Formula	Symmetry	Theory	CIE 1976 lightness	CIELAB red-green coordinate a*	CIELAB b* (+ yellow, − blue)	CIELAB chroma
YSbOSe2	P4/nmm	r2SCAN+rVV10	73	8	6	10
HfZn2	P-62m	r2SCAN meta-GGA	80	-1	4	4
Zn2CuRh	I4/mmm	r2SCAN meta-GGA	79	1	8	8
Au5Cs7H2	Immm	r2SCAN meta-GGA	33	5	-13	14
TaLa5N6	C2/m	r2SCAN meta-GGA	54	-1	-6	6
InRuNiZr	F-43m	r2SCAN meta-GGA	76	-4	3	5
AlScB3	Cmcm	r2SCAN meta-GGA	70	4	2	4
Zn2EuSi2	I4/mmm	r2SCAN meta-GGA	77	0.00	1	1
AgCu2MnS4	I-42m	r2SCAN meta-GGA	54	-10	-11	15
Ti2ZrHfN4	P2/m	r2SCAN meta-GGA	90	-3	29	29
Ga4InPt3La2	P-4m2	r2SCAN meta-GGA	77	0.00	3	3
IrRu5Hf6	Immm	r2SCAN meta-GGA	74	2	4	4
Sn2Au2Y	P2_1/m	r2SCAN meta-GGA	82	-1	1	2
Ta2Si	I4/mcm	r2SCAN meta-GGA	77	-1	0.00	1
ScMg2Au	Cmcm	r2SCAN meta-GGA	84	-2	12	12
Pt8YCa3	R3m	r2SCAN meta-GGA	80	1	2	2
InNiLa	P-62m	r2SCAN meta-GGA	78	4	-1	4
InZn6Mg6	Immm	r2SCAN meta-GGA	95	0.00	0.00	0.00
Ni4TbAs2	P4_2/mnm	r2SCAN meta-GGA	74	3	5	6
khatyrkite (Al2Cu)	-	r2SCAN meta-GGA	88	-2	-3	4
AgCu7	P-1	r2SCAN meta-GGA	85	0.00	9	9
GaNi2Sc3	P4/mmm	r2SCAN meta-GGA	71	2	1	2
NbTa5	Cmmm	r2SCAN meta-GGA	69	10	-4	11
Bi4Ti3Ba	Fmmm	r2SCAN+rVV10	74	3	6	6
LaMg11Ag	C2/m	r2SCAN meta-GGA	89	3	1	3
Ni2DyP2	I4/mmm	r2SCAN meta-GGA	72	2	1	2
AlTi4C2Se	P-6m2	r2SCAN meta-GGA	73	0.00	4	4
SnPtSr	P-62m	r2SCAN meta-GGA	78	-2	9	9
ZnMg	Cmmm	r2SCAN meta-GGA	92	3	-1	3
Ni4Ge3Si	P2_1/m	r2SCAN meta-GGA	79	-1	6	6
Hg2SeS	P-4m2	r2SCAN+rVV10	62	-2	-1	3
Zn4CuSr2Si3	P-4m2	r2SCAN meta-GGA	75	-2	-2	3